Computed values

1. Pd at the Mo Σ3 (112) symmetric tilt GB with [1-10] tilt axis (bcc), one solute atom per 0.73 nm²: DFT-PBEsol (remark: the same calculation in r2SCAN missed its lab check) solute binding energy at the most stable site relative to a substitutional site in bulk Mo, negative if bound -0.50 eV